DFT results

At the r²SCAN level, Zr2O3 (P-3m1, No. 164) shows a ΔHf of -3.13 eV/atom.

According to r²SCAN, Ta8SeS (P2_1/m, No. 11) has a ΔHf of -0.29 eV/atom.

According to rev-vdW-DF2, GaS (C2/m, No. 12) has a ΔHf of -0.65 eV/atom. In the lab, GaS (P63/mmc) shows a formation enthalpy of -50 kcal/mol, or -1.08 eV/atom (298 K).

According to r2SCAN+rVV10, Sr3SbAs (Pnma, No. 62) has a ΔHf of -1.29 eV/atom.

At the r2SCAN+rVV10 level, Y2Th4SnSe12 (Pm, No. 6) shows a ΔHf of -1.85 eV/atom.

At the r2SCAN+D4 level, Pt2Ag (P-3m1, No. 164) shows a ΔHf of -0.03 eV/atom.

According to r²SCAN, LiBaTeF (P4/nmm, No. 129) has a ΔHf of -2.59 eV/atom.

According to HSE, CeThO4 (R-3m) has a ΔHf of -3.74 eV/atom.

According to r2SCAN+U, Y11W12SbO48 (Cm, No. 8) has a ΔHf of -2.82 eV/atom.

According to GGA-PBEsol, Ti4V2Ga2Ge4C3 (C2/c, No. 15) has a ΔHf of -0.62 eV/atom.

At the r2SCANh level, Ca3Ag8PdV16O48 (P4) shows a ΔHf of -2.23 eV/atom.

At the r²SCAN level, Hf3Zr4TaC4N4 (I4/mmm, No. 139) shows a ΔHf of -1.49 eV/atom.